## InGaZnO₄ (amorphous), Zn atom (bonded to 4 O; 3.88 Å from the defect) at an O vacancy (charge +2; the missing O was bonded to 3 In; nearest metals In at 2.1 Å, In at 2.2 Å, In at 2.2 Å, Zn at 3.0 Å and In at 3.2 Å)
DFT (r2SCAN) results
remark: such values missed their lab check; a learned potential made the glass
⁶⁷Zn C_Q: 21.5 MHz
EFG asymmetry parameter η: 0.75